{"compound": "α-GeTe", "space_group": "R3m, rhombohedral", "system": "ε_biax = +1.6% in the (0001) plane", "method": "GGA-PBEsol", "strain energy per atom [meV atom⁻¹]": 3.947, "average in-plane stress (tensile positive) [GPa]": 1.539}
{"compound": "GeSiO4", "space_group": "P321", "system": "-1.6% biaxial strain in the (0001) plane", "method": "rigid-ion Morse (force field)", "strain energy per atom [meV atom⁻¹]": 4.039, "average in-plane stress (tensile positive) [GPa]": -2.187}
{"compound": "C", "system": "two-dimensional (2D) nanosheet, uniaxially strained in-plane by -2%, normal to a shortest lattice vector", "method": "GFN1-xTB (tight binding)", "strain energy per atom [meV atom⁻¹]": 11.60, "in-plane uniaxial stress (+ tensile, − compressive) [N/m]": -7.157}
{"compound": "ordered Si0.5Ge2.5N4", "space_group": "Pm, monoclinic", "system": "ε_biax = +1.5% in the (001) plane", "method": "SevenNet-l3i5 (machine-learned potential)", "strain energy per atom [meV atom⁻¹]": 5.337, "average in-plane stress (tensile positive) [GPa]": 4.616}
{"compound": "cubic SrTiO3", "space_group": "Pm-3m", "system": "+1.5% uniaxial strain along [001], other dimensions held", "method": "GGA-PBE", "strain energy per atom [meV atom⁻¹]": 2.340, "σ_uniaxial (tensile > 0) [GPa]": 4.327}
{"compound": "ordered W0.25Mo0.75S2", "space_group": "Pmm2, orthorhombic", "system": "+1.8% [100]/[010] shear strain", "method": "PET-OMat-S+D3(BJ) (machine-learned potential)", "strain energy per atom [meV atom⁻¹]": 0.237, "τ_shear [GPa]": 0.230}
{"compound": "ordered W0.5Mo0.5S0.75Te1.25", "space_group": "Pm, monoclinic", "system": "uniaxial strain ∥ [100]: +1.5%", "method": "PET-MAD-S 1.6+D3(BJ) (machine-learned potential)", "strain energy per atom [meV atom⁻¹]": 2.113, "σ_uniaxial (tensile > 0) [GPa]": 1.964}
{"compound": "InGaAlSb3", "space_group": "P3m1, trigonal", "system": "uniaxial strain ∥ [1-100]: -1%", "method": "GGA-PBE", "strain energy per atom [meV atom⁻¹]": 0.539, "σ_uniaxial (tensile > 0) [GPa]": -0.587}